{"formula": "polar orthorhombic (Pca21) ZrO2 with Sr on 3.12% of the cation sites and compensating vacancies on 1.56% of the O sites", "case": "(001) film at -1% biaxial strain, one quasi-random Zr31SrO63 cell, lowest unconstrained path found for polarization reversal in 32 formula units", "xc": "HSE06 on r2SCAN+rVV10 geometries", "calculated electronic band gap (at the transition state) [eV]": 5.2}
{"formula": "polar orthorhombic (Pca21) Hf0.5Zr0.5O2 with Y on 6.25% of the cation sites and compensating vacancies on 1.56% of the O sites", "case": "(111) film, +2% biaxial strain, Hf15Zr15Y2O63 SQS cell, homogeneous polarization switching with polar and spacer layers interchanged", "xc": "HSE06 on r2SCAN+rVV10 geometries", "calculated electronic band gap (at the transition state) [eV]": 5.2}
{"formula": "polar orthorhombic (Pca21) HfO2 with 25% Zr on the cation sites, the dopants filling adjacent cation planes in turn, normal to the b axis", "case": "stress-free conditions, Hf24Zr8O64 computational cell, concerted polarization reversal of the whole cell via the tetragonal state", "xc": "HSE06 on r2SCAN+rVV10 geometries", "calculated electronic band gap (at the transition state) [eV]": 6.2}
{"formula": "wurtzite ZnO with 50% Mg on the cation sublattice", "case": "0% biaxially strained (0001) film, disorder represented by a single Zn24Mg24O48 SQS, concerted polarization flip through the flat-layered hexagonal structure", "xc": "HSE06 on r2SCAN+rVV10 geometries", "calculated electronic band gap (at the transition state) [eV]": 4.1}
{"formula": "(010) 180° DW in polar Pca21-phase Hf0.5Zr0.5O2", "case": "with the tetragonal pattern kept and the polar layers in register, cations ordered in planes that alternate along c", "xc": "HSE06 on r2SCAN+rVV10 geometries", "remark": "not checked against measurements", "calculated electronic band gap (of a single domain, on the supercell's k-mesh) [eV]": 5.6, "calculated electronic band gap (with the walls, on the supercell's k-mesh) [eV]": 5.5, "ΔE_VBM relative to a single domain [eV]": 0.09, "ΔE_c relative to a single domain [eV]": 0.02}
{"formula": "t-PbTiO3, 180° domain wall, (110) wall plane", "case": "at -2% biaxial strain perpendicular to the polar axis", "xc": "HSE06 on r2SCAN+rVV10 geometries", "remark": "not checked against measurements", "calculated electronic band gap (of a single domain, on the supercell's k-mesh) [eV]": 3.0, "calculated electronic band gap (with the walls, on the supercell's k-mesh) [eV]": 3.0, "ΔE_VBM relative to a single domain [eV]": -0.05, "ΔE_c relative to a single domain [eV]": -0.04}
{"formula": "silicon-doped tetragonal-phase Hf0.5Zr0.5O2 (P42/nmc), doping level 6.25% of cation sites", "case": "-2% biaxial strain relative to the polar phase's (001) plane, lowest-energy orientation for this phase, one Hf15Zr15Si2O64 SQS cell", "xc": "PBEsol", "remark": "not checked against measurements; the tetragonal cell is distorted, and is tetragonal only on average", "calculated electronic band gap (counting any defect levels) [eV]": 4.0}
{"formula": "monoclinic (P21/c) Hf0.5Zr0.5O2 with Ga on 6.25% of the cation sites and compensating vacancies on 1.56% of the O sites", "case": "clamped to the polar phase's (001) plane at +1% biaxial strain, in its own lowest orientation, one quasi-random Hf15Zr15Ga2O63 cell", "xc": "HSE06 on r2SCAN+rVV10 geometries", "remark": "not checked against measurements", "calculated electronic band gap (counting any defect levels) [eV]": 5.3}
{"formula": "Ca-substituted m-phase Hf0.5Zr0.5O2 (P21/c) with a Ca cation fraction of 6.25% and a compensating O-vacancy fraction of 3.12%", "case": "0% biaxial strain relative to the polar phase's (111) plane, lowest-energy orientation for this phase, one Hf15Zr15Ca2O62 SQS cell", "xc": "PBEsol", "remark": "not checked against measurements; the monoclinic phase is strongly distorted", "calculated electronic band gap (counting any defect levels) [eV]": 3.7}
{"formula": "o-HfO2 (Pca2₁, polar)", "case": "coherent (nucleation-free) switching via the tetragonal phase, (101) film, -2% biaxial strain", "xc": "HSE06 on r2SCAN+rVV10 geometries", "calculated electronic band gap (at the transition state) [eV]": 6.5}
{"formula": "In-doped rocksalt AlN with 4.17% of the cation sites substituted", "case": "σ = 0, single SQS configuration, Al46In2N48", "xc": "r2SCAN", "remark": "the same calculation in HSE06 missed its lab check", "calculated electronic band gap (counting any defect levels) [eV]": 5.1}
{"formula": "polar orthorhombic (Pca21) Hf0.5Zr0.5O2 with Mg on 3.12% of the cation sites and compensating vacancies on 1.56% of the O sites", "case": "ε = -2% (biaxial), (001) film, Zr16Hf15MgO63 SQS supercell, uniform P reversal along the tetragonal-mediated path", "xc": "HSE06 on r2SCAN+rVV10 geometries", "calculated electronic band gap (at the transition state) [eV]": 5.6}